Computed values

PBE0-D3(BJ)/SMD//B3LYP-D4 with no outer waters and a literature proton hydration energy run on the aqueous half-reaction [RuO3(OH)(H2O)] + e⁻ ⇌ [RuO3(OH)(H2O)]⁻ (remark: the same calculation in ωB97M-V/SMD missed its lab check; the method's mean absolute error on like measurements is 0.38 V) finished: standard reduction potential vs. SHE = 1.24 V
r2SCAN-D4/SMD//B3LYP-D4 with no outer waters and a literature proton hydration energy run on the aqueous half-reaction [Cu(SO4)2(H2O)4]²⁻ + e⁻ ⇌ [Cu(SO4)2]³⁻ + 4 H2O, ligand, in any protonation state: sulfate (remark: the same calculation in ωB97M-V/SMD missed its lab check; the method's mean absolute error on like measurements is 0.26 V) finished: standard reduction potential vs. SHE = -0.29 V
PBE0-D3(BJ)/SMD//B3LYP-D4 with no outer waters run on aqueous half-reaction [MoOF(OH)4]²⁻ + H⁺ + e⁻ ⇌ [MoF(OH)5]²⁻ (remark: the same calculation in ωB97M-V/SMD missed its lab check; the method's mean absolute error on like measurements is 0.38 V) finished: standard reduction potential vs. SHE = -0.39 V
r2SCAN-D4/SMD//B3LYP-D4 with 12 explicit outer waters run on the aqueous half-reaction [RuF3(OH)(H2O)2] + e⁻ ⇌ [RuF3(OH)(H2O)2]⁻ (remark: the method's mean absolute error on like measurements is 0.30 V) finished: standard reduction potential vs. SHE = 0.16 V
ωB97M-V/SMD//B3LYP-D4 with 12 explicit outer waters run on the aqueous half-reaction [Ru(H2O)6]³⁺ + e⁻ ⇌ [Ru(H2O)6]²⁺ (remark: the method's mean absolute error on like measurements is 0.19 V; a structure keeps a stray imaginary mode) finished: standard reduction potential vs. SHE = 0.31 V
LC-ωPBE-D3(BJ)/SMD//B3LYP-D4 with no outer waters and a literature proton hydration energy run on the aqueous half-reaction [TiO(H2O)5]²⁺ + e⁻ ⇌ [Ti(OH)2(H2O)4]⁺ (remark: the same calculation in ωB97M-V/SMD missed its lab check; the method's mean absolute error on like measurements is 0.44 V) finished: standard reduction potential vs. SHE = 0.10 V
r2SCAN-D4/SMD//B3LYP-D4 with no outer waters and a literature proton hydration energy run on aqueous half-reaction [MnO4]⁻ + e⁻ ⇌ [MnO4]²⁻ (remark: the same calculation in ωB97M-V/SMD missed its lab check; the method's mean absolute error on like measurements is 0.26 V) finished: standard reduction potential vs. SHE = 0.11 V
r2SCAN-D4/SMD//B3LYP-D4 with no outer waters and a literature proton hydration energy run on the aqueous half-reaction [Cu(C4H4NO2)(H2O)4]⁺ + e⁻ ⇌ [Cu(C4H4NO2)(H2O)] + 3 H2O, ligand, in any protonation state: succinimidate (remark: the same calculation in ωB97M-V/SMD missed its lab check; the method's mean absolute error on like measurements is 0.26 V) finished: standard reduction potential vs. SHE = 0.19 V